- SrLaRu2Ge2 (P4mm), La-site Ba, substituted fraction x = 1/4: HSEsol D(E) averaged from about 0.4 eV below to about 0.4 eV above E_F 0.456 states/eV per atom
- BaMg9Al3 (C2/m), Ag substituting for Mg (10-fold site), 1 in 36: GGA-PBEsol (remark: doubtful) D(E) averaged from about 0.4 eV below to about 0.4 eV above E_F 0.420 states/eV per atom
- Cr7Se8 (C2/m), neutral O interstitial, 30-atom cell: r²SCAN D(E) averaged from about 0.4 eV below to about 0.4 eV above E_F 0.471 states/eV per atom, spin polarization ratio near the Fermi energy 3.68 %, total magnetic moment per cell 7.012 μB, maximum local spin moment 3.622 μB
- B1 indium(III) arsenide, As-site Bi, substituted fraction x = 1/16: HSE03 (remark: doubtful) D(E) averaged from about 0.4 eV below to about 0.4 eV above E_F 0.502 states/eV per atom
- Zr6RhSb2 (P31m): HSE D(E) averaged from about 0.4 eV below to about 0.4 eV above E_F 0.562 states/eV per atom
- Rh2ZnSn4 (R-3m), Zn-site Cu, substituted fraction x = 1/4: AM05 D(E) averaged from about 0.4 eV below to about 0.4 eV above E_F 0.434 states/eV per atom
- Ba3Sr3Ca (P6_3/m): HISS D(E) averaged from about 0.4 eV below to about 0.4 eV above E_F 1.197 states/eV per atom
- Co4InSn4Pb3 (Amm2): vdW-DF-cx D(E) averaged from about 0.4 eV below to about 0.4 eV above E_F 0.796 states/eV per atom
- Hf3NbAl2C2 (P3m1): rMS-RPBEl D(E) averaged from about 0.4 eV below to about 0.4 eV above E_F 0.323 states/eV per atom
- rocksalt indium(III) phosphide, In-site Hf, dopant: Hf, 6.25%: GGA-PBEsol D(E) averaged from about 0.4 eV below to about 0.4 eV above E_F 0.449 states/eV per atom
- γ-molybdenum monocarbide (P-6m2), Mo-site Zn, substituted fraction x = 1/18: r2SCAN+SOC D(E) averaged from about 0.4 eV below to about 0.4 eV above E_F 0.270 states/eV per atom
- Zr2Fe8SiGe3 (Amm2): HSE D(E) averaged from about 0.4 eV below to about 0.4 eV above E_F 0.380 states/eV per atom, spin polarization ratio near the Fermi energy -34.52 %, maximum local spin moment 3.086 μB
- BaPtGe3 (I4mm), Ge-site Ga (5-fold site), substituted fraction x = 1/15: r²SCAN D(E) averaged from about 0.4 eV below to about 0.4 eV above E_F 0.331 states/eV per atom
- 1T-palladium diselenide (P-3m1), Pd-site Ni, substituted fraction x = 1/9: r²SCAN D(E) averaged from about 0.4 eV below to about 0.4 eV above E_F 0.383 states/eV per atom
- BaAg6In6 (C2/m), neutral Ba on the In site (site 1 of 3), 26 atoms/cell: GGA-PBEsol D(E) averaged from about 0.4 eV below to about 0.4 eV above E_F 0.362 states/eV per atom
- LaY2Fe9 (R-3m), neutral Fe on the Y site, 36 atoms/cell: WC D(E) averaged from about 0.4 eV below to about 0.4 eV above E_F 1.024 states/eV per atom, spin polarization ratio near the Fermi energy -27.07 %, total magnetic moment per cell 55.88 μB, maximum local spin moment 2.850 μB
- Hf2Ge (I4/mcm), Hf-site La, substituted fraction x = 1/16: GGA-PBEsol D(E) averaged from about 0.4 eV below to about 0.4 eV above E_F 0.517 states/eV per atom
- TaWS2Se2 (R3m), Se-site Cl (next to 3 W), substituted fraction x = 1/8: optB88-vdW (remark: doubtful: the average over energy may be far from the value at the Fermi level itself, and can even change the other way) D(E) averaged from about 0.4 eV below to about 0.4 eV above E_F 0.418 states/eV per atom
- PtNi3GeSi3 (R3), Pt-site Pd, substituted fraction x = 1/4: HSE D(E) averaged from about 0.4 eV below to about 0.4 eV above E_F 0.271 states/eV per atom
- Ba2MgAg7 (P-4m2): r²SCAN D(E) averaged from about 0.4 eV below to about 0.4 eV above E_F 0.391 states/eV per atom
- V7Ru (Im-3m), neutral vacancy on the Ru sublattice, 32 atoms/cell: r2SCAN-L D(E) averaged from about 0.4 eV below to about 0.4 eV above E_F 1.372 states/eV per atom
- SrCu2O3 (Cmmm): LDA D(E) averaged from about 0.4 eV below to about 0.4 eV above E_F 0.310 states/eV per atom
- Pd2Au3AgIn3 (P-62m): r²SCAN D(E) averaged from about 0.4 eV below to about 0.4 eV above E_F 0.335 states/eV per atom
- bcc iron (Im-3m), substitutional Sb dopant, substituted fraction x = 1/32: r²SCAN D(E) averaged from about 0.4 eV below to about 0.4 eV above E_F 0.678 states/eV per atom, spin polarization ratio near the Fermi energy -40.60 %, total magnetic moment per cell 78.06 μB, maximum local spin moment 2.646 μB
- Y6GeTe3Se2 (C2/m), Br substituting for Te (site 1 of 2), 1 in 9: N12 D(E) averaged from about 0.4 eV below to about 0.4 eV above E_F 0.426 states/eV per atom
- ordered Ta0.5Nb0.5C (P-1): TM D(E) averaged from about 0.4 eV below to about 0.4 eV above E_F 0.338 states/eV per atom
- Ni3Au3InSn5 (P3m1): HISS D(E) averaged from about 0.4 eV below to about 0.4 eV above E_F 0.327 states/eV per atom
- MoAl5 (P6_322): r2SCAN+D3(BJ) D(E) averaged from about 0.4 eV below to about 0.4 eV above E_F 0.186 states/eV per atom
- L10 CoPt (P4/mmm), Y substituting for Pt, 1 in 16: HISS (remark: doubtful: it relaxed to a cell whose proportions differ from the given one's by over 8%) D(E) averaged from about 0.4 eV below to about 0.4 eV above E_F 0.273 states/eV per atom, spin polarization ratio near the Fermi energy -34.85 %, total magnetic moment per cell 42.84 μB, maximum local spin moment 2.580 μB
- niobium gallium carbide MAX phase (P6_3/mmc), Nb-site Bi, substituted fraction x = 1/16: GGA-PBEsol D(E) averaged from about 0.4 eV below to about 0.4 eV above E_F 0.426 states/eV per atom
- Mg14ZnGa (P-6m2), neutral H interstitial defect, 48 atoms/cell: HSE D(E) averaged from about 0.4 eV below to about 0.4 eV above E_F 0.315 states/eV per atom
- La6YS8 (I4/mmm), neutral vacancy on the S sublattice (5-fold site), 30 atoms/cell: r2SCAN+D3(BJ)-ATM D(E) averaged from about 0.4 eV below to about 0.4 eV above E_F 0.479 states/eV per atom